Simulation summary

adsorption structure of CH2F2 on bare, non-hydroxylated m-HfO2(-111), molecular adsorption, coverage 0.76 nm⁻² by r2SCAN+rVV10 -> Bader charge on the adsorbate (net, positive for electron loss) -0.02 e, vacuum level shift ΔE_vac due to adsorption -0.57 eV
SiH2Cl adsorbed on the N(CH3)2-precovered Si-terminated TaSi2(10-12) surface (3.9 N(CH3)2/nm²), A = 1.53 nm² by rev-vdW-DF2 (remark: the layer rearranges into a higher form than its reference, and a lower one may exist) -> Bader charge on the adsorbate (net) -0.62 e, ΔΦ (after minus before adsorption) 0.36 eV, highest harmonic vibrational frequency of the adsorbate 2069 cm^-1
CH3CCCHCCHCH on the Co/Si-terminated (110) surface of CoSi2 by rev-vdW-DF2 -> Bader charge on the adsorbate (net) -2.25 e, change in work function due to adsorption of one adsorbate per 1.21 nm² -0.78 eV, highest harmonic vibrational frequency of the adsorbate 3046 cm^-1
N2H4 on F-precovered Mo(321) (10.8 F/nm²), A = 1.11 nm² by rev-vdW-DF2 (remark: the layer rearranges into a higher form than its reference, and a lower one may exist) -> Bader charge on the adsorbate (net) 0.22 e, ΔΦ (after minus before adsorption) -0.72 eV, highest harmonic vibrational frequency of the adsorbate 3383 cm^-1
SiH3SiHSiH3 on Ni/Si-terminated NiSi(111) with preadsorbed acac (1.9 nm⁻²), 1.54 nm² cell, acac: acetylacetonate by rev-vdW-DF2 -> Bader charge on the adsorbate (net) -0.10 e, ΔΦ (after minus before adsorption) 0.06 eV, highest harmonic vibrational frequency of the adsorbate 2188 cm^-1
Ti(NH3)CpCl adsorbed on N/Ti-terminated TiN(100) by rev-vdW-DF2 -> Bader charge on the adsorbate (net) 0.11 e, change in work function due to adsorption of one adsorbate per 1.07 nm² -0.21 eV, highest harmonic vibrational frequency of the adsorbate 3416 cm^-1
H2 on Si-terminated NiSi2(111) with 15.6 preadsorbed Si atoms per nm², A = 1.15 nm² by rev-vdW-DF2 -> Bader charge on the adsorbate (net) -0.01 e, ΔΦ (after minus before adsorption) -0.02 eV, highest harmonic vibrational frequency of the adsorbate 4280 cm^-1
CoCp(CO)2 adsorbed on 4H-SiC(0001), with one H on each top Si atom, molecular adsorption, coverage 1.02 nm⁻² by r2SCAN+rVV10 -> Bader charge on the adsorbate (net, positive for electron loss) -0.01 e, vacuum level shift ΔE_vac due to adsorption -0.40 eV
MoF6 bound to hydroxylated bixbyite-phase In2O3(111), areal density of bridging OH 3.4/nm², molecular adsorption, coverage 0.56 nm⁻² by r2SCAN+rVV10 (remark: at best metastable, as a reacted form is lower in r2SCAN+rVV10; a bond of the surface opens) -> Bader charge on the adsorbate (net, positive for electron loss) -0.63 e, vacuum level shift ΔE_vac due to adsorption 0.96 eV
WCl5 adsorbed on bare β-Ga2O3(010), coverage 0.73 per nm², intact by r2SCAN+rVV10 (remark: the surface is metastable, as it has a lower form; at best metastable, as a reacted form is lower in r2SCAN+rVV10; a bond of the surface opens) -> Bader charge on the adsorbate (net, positive for electron loss) -0.14 e, vacuum level shift ΔE_vac due to adsorption -0.06 eV, adsorbate spin magnetic moment from Hirshfeld partitioning (absolute value) 1.00 μB
SiH3Cl adsorbed on the N(CH3)2-precovered Si-terminated NbSi2(10-12) surface (3.9 N(CH3)2/nm²), A = 1.53 nm² by rev-vdW-DF2 (remark: an adsorbed state may be short-lived) -> Bader charge on the adsorbate (net) -0.01 e, ΔΦ (after minus before adsorption) 0.23 eV, highest harmonic vibrational frequency of the adsorbate 2198 cm^-1
atomic I adsorbed on Ru/Si-terminated CsCl-type RuSi(110) precovered with 16.5 Ru per nm², 0.97 nm² cell by rev-vdW-DF2 (remark: the program warned about an electronic state) -> Bader charge on the adsorbate (net) -0.11 e, ΔΦ (after minus before adsorption) -0.36 eV, highest harmonic vibrational frequency of the adsorbate 127 cm^-1
adsorbed CH3CHOH on Ru(0001) (cyclopentadienyl precoverage 1.9 nm⁻²), A = 1.59 nm² by rev-vdW-DF2 -> Bader charge on the adsorbate (net) -0.29 e, ΔΦ (after minus before adsorption) -0.13 eV, highest harmonic vibrational frequency of the adsorbate 3417 cm^-1
Si2H6* on Si-terminated tetragonal MoSi2(112) with Cl* preadsorbed at 8.1 nm⁻², A = 1.24 nm² by rev-vdW-DF2 (remark: the surface itself rearranges; the layer has a lower arrangement that the search missed; may include a further rebuilding of the surface) -> Bader charge on the adsorbate (net) 0.03 e, ΔΦ (after minus before adsorption) -0.06 eV, highest harmonic vibrational frequency of the adsorbate 2163 cm^-1
RuCp2 on bare IrO2(110), molecular adsorption, coverage 0.83 nm⁻² by r2SCAN+rVV10 (remark: partly dissociated, with a bond stretched by over 18%; distant slab atoms move, so it may depend on the cell's size; the thin slab distorts) -> Bader charge on the adsorbate (net, positive for electron loss) 1.24 e, change in surface work function due to the adsorbate -1.64 eV
OH adsorbed on the Ir(111) surface precovered with 2.9 × 10^14 CH2CHCH2/cm², A = 1.03 nm² by rev-vdW-DF2 -> Bader charge on the adsorbate (net) -0.47 e, ΔΦ (after minus before adsorption) 0.14 eV, highest harmonic vibrational frequency of the adsorbate 3654 cm^-1
Ni(CH2CHCH2)2 adsorbed on Ni-terminated δ-Ni2Si(100) (axes b < a < c) precovered with 8.6 SiCl per nm², A = 1.05 nm² by rev-vdW-DF2 (remark: the layer has a lower arrangement that the search missed) -> Bader charge on the adsorbate (net) 0.15 e, ΔΦ (after minus before adsorption) -0.60 eV, highest harmonic vibrational frequency of the adsorbate 3117 cm^-1
MoOCl4 adsorbed on the Si-terminated Mo3Si(110) surface pre-covered by 5.2 I nm⁻², A = 1.35 nm² by rev-vdW-DF2 -> Bader charge on the adsorbate (net) -1.22 e, ΔΦ (after minus before adsorption) 0.60 eV, highest harmonic vibrational frequency of the adsorbate 657 cm^-1
AlH(CH3)2I adsorbed on Al/Cu-terminated η2-CuAl(001) (axes b < c < a) by rev-vdW-DF2 -> Bader charge on the adsorbate (net) -0.82 e, change in work function due to adsorption of one adsorbate per 1.23 nm² 0.12 eV, highest harmonic vibrational frequency of the adsorbate 3009 cm^-1
hexafluorobutadiene adsorbed on bare bixbyite Y2O3(111), molecular adsorption, coverage 0.52 nm⁻² by r2SCAN+rVV10 (remark: at best metastable, as a reacted form is lower in r2SCAN+rVV10) -> Bader charge on the adsorbate (net, positive for electron loss) -0.33 e, vacuum level shift ΔE_vac due to adsorption 0.51 eV
CF2 adsorbed on single-layer MoSe2 without a substrate, molecular adsorption, coverage 0.66 nm⁻² by r2SCAN+rVV10 -> Bader charge on the adsorbate (net, positive for electron loss) -0.04 e, vacuum level shift ΔE_vac due to adsorption -0.04 eV
InMe3 adsorbed on Si(100)-(2×1), with one Br on each dimer atom, coverage 0.85 per nm², intact by r2SCAN+rVV10 (remark: at best metastable, as a reacted form is lower in r2SCAN+rVV10) -> Bader charge on the adsorbate (net, positive for electron loss) -0.02 e, vacuum level shift ΔE_vac due to adsorption 0.15 eV
atomic I adsorbed on Si-terminated C54-TiSi2(111) precovered with 3.9 (Cp) per nm², A = 1.82 nm² by rev-vdW-DF2 (remark: the surface itself rearranges; the layer has a lower arrangement that the search missed) -> Bader charge on the adsorbate (net) -0.39 e, ΔΦ (after minus before adsorption) 0.02 eV, highest harmonic vibrational frequency of the adsorbate 124 cm^-1
MgCp2 adsorbed on bare In0.5Ga0.5As(110), molecular adsorption, coverage 0.69 nm⁻² by r2SCAN+rVV10 (remark: partly dissociated, with a bond stretched by over 18%; the alloy is an ordered stand-in) -> Bader charge on the adsorbate (net, positive for electron loss) 0.20 e, vacuum level shift ΔE_vac due to adsorption -0.38 eV